Simulation summary

| formula | case | method | bond-breaking Ni···Cl distance [Å] | Mayer bond order for the Ni-Cl bond being cleaved | bond-breaking Si···H distance [Å] | Mayer bond order for the Si-H bond being cleaved | forming Ni–H bond length [Å] | Mayer bond index for the forming Ni-H bond |
|---|---|---|---|---|---|---|---|---|
| transition state of the gas-phase ligand exchange NiH(tmeda)Cl + SiH4 → NiH2(tmeda) + SiH3Cl | singlet path; tmeda: tetramethylethylenediamine | ωB97X-D3(BJ) | 2.65 | 0.14 | 1.80 | 0.33 | 1.50 | 0.60 |